Calculated properties

According to r2SCAN meta-GGA, a neutral vacancy on the thorium sublattice in ThRu2B2 (No. 70) (30-atom cell, from the pure elements) has a formation energy of 4.25 eV. At the DFT (PBE) level, a free-standing 2D crystal of WSeTe (remark: doubtful) shows an electron affinity of 3.99 eV. According to HSE06 hybrid DFT, a zinc-for-sodium substitution in rhombohedral NaNbO3 (No. 161) (25% Zn) (remark: doubtful: the moment doesn't fit the electron count, so bands are partly filled on this k-mesh) has a calculated widest gap near the Fermi level of 3.611 eV, a calculated gap between filled and empty levels of 0.000 eV, a net spin moment of the cell of 0.500 μB and a largest spin moment on one atom of 0.154 μB. Experimentally, undoped NaNbO3 (orthorhombic perovskite, Pbcm) has a band gap of 3.45 eV. According to DFT (PBEsol), a neutral vacancy on the aluminum sublattice (site 1 of 4) in InGa3Al2P2As4 (No. 1) (24-atom cell) has a mean outward shift of the defect site's first shell of neighbours of -0.268 Å and a largest shift of a host atom of 0.527 Å.